At the SevenNet-0 (machine-learned potential) level, a sheet of GeGaSbTe4 shows a ΔHf of -0.17 eV per atom.
According to SevenNet-l3i5 (machine-learned potential), CSi3O8 (P3m1) has a ΔHf of -2.19 eV per atom.
At the PBE level, HfZrSi3 (Cc, No. 9) shows a ΔHf of -0.57 eV per atom.
According to PBE, RuMoCN (P-6m2) (remark: doubtful: it includes the strain energy of another functional's geometry) has a ΔHf of 0.29 eV per atom.
According to PBE, Si3C2Ge (P3m1) has a ΔHf of 0.07 eV per atom.
According to r2SCAN, TaMoC2 (P4/mmm, No. 123) has a ΔHf of -0.31 eV per atom.
According to PET-OMAD-S (machine-learned potential), In6As (R-3m, No. 166) has a ΔHf of 0.15 eV per atom.
According to PBE+U, NaAgCr3O7 (Fmmm) has a ΔHf of -1.77 eV per atom.
At the PBE+U level, EuNi8Ge3 (C2/c) shows a ΔHf of -0.31 eV per atom.
At the optB88-vdW level, LuNbSe4 (P-6m2, No. 187) shows a ΔHf of -0.97 eV per atom.
At the r2SCAN level, Ta3Re7 (P3m1, No. 156) shows a ΔHf of 0.14 eV per atom.
According to LDA, B3N2P (P-6m2) has a ΔHf of -0.17 eV per atom.
At the MACE-MPA-0 (machine-learned potential) level, Ga3Al2N3As2 (R3m, No. 160) shows a ΔHf of -0.37 eV per atom.
At the WC level, Hf2TiTaO8 (P2, No. 3) (remark: doubtful: it includes the strain energy of another functional's geometry) shows a ΔHf of -3.20 eV per atom.
According to LDA, PbRuPAs (P3m1, No. 156) has a ΔHf of 0.13 eV per atom.
According to LDA, ordered InP0.25As0.25Sb0.5 (I-4, No. 82) has a ΔHf of -0.13 eV per atom.
At the PBEsol level, MgSn4O5 (P6_3mc, No. 186) shows a ΔHf of -1.31 eV per atom.
At the PW91 level, ordered Sn0.5Si0.5O2 (P2, No. 3) (remark: doubtful: it includes the strain energy of another functional's geometry) shows a ΔHf of -2.03 eV per atom.
According to WC, HgGaO2 (Cmmm, No. 65) (remark: doubtful: it includes the strain energy of another functional's geometry) has a ΔHf of -1.09 eV per atom.
At the PBE level, TaTi2RuSi4 (Pmmm) shows a ΔHf of -0.40 eV per atom.
At the SevenNet-0+D3(BJ) (machine-learned potential) level, ordered Cd0.25Mg0.25Zn0.5Se0.5Te0.5 (Cmm2, No. 35) shows a ΔHf of -0.62 eV per atom.
At the PBEsol level, La2TiRuO6 (P4/mmm, No. 123) shows a ΔHf of -2.73 eV per atom.
At the RPBE level, W2MoO9 (P4/mmm) shows a ΔHf of -2.04 eV per atom.
According to optB88-vdW, ordered Mg0.5Cd0.5WO4 (P2, No. 3) (remark: doubtful: it includes the strain energy of another functional's geometry) has a ΔHf of -2.43 eV per atom.